formula; symmetry; system; theory; mean outward NN displacement Δr around the defect [Å]; maximum host-atom displacement [Å]
P2Pa; #129; neutral vacant P site (Va_P) (5-fold site), 24-site supercell; DFT (r2SCAN); 0.090; 0.303
Cd5Mg2S5Se2; #8; neutral vacant Mg site (Va_Mg) (next to 3 S and 1 Se), 28-site supercell; DFT (r2SCAN); 0.120; 0.430
La2LiMoO6; #14; neutral vacant La site (Va_La), 40-site supercell; hybrid DFT (HSE06); 0.154; 0.288
AgAsGeO5; #15; neutral vacant Ge site (Va_Ge), 32-site supercell; DFT (r2SCAN); 0.160; 0.661
YbRu2P2; I4/mmm; neutral P vacancy, 25-atom cell; DFT (r2SCAN); 0.069; 0.093
As3Rh6SbSr; #187; neutral vacant Rh site (Va_Rh) (4-fold site), 33-site supercell; DFT (r2SCAN); -0.029; 0.125
Cu3S3TaTe; #160; neutral vacant S site (Va_S), 32-site supercell; DFT (r2SCAN); -0.290; 0.751
Al3Ga4Sb7; #146; neutral vacant Ga site (Va_Ga) (site 1 of 2), 28-site supercell; DFT (r2SCAN); -0.249; 0.269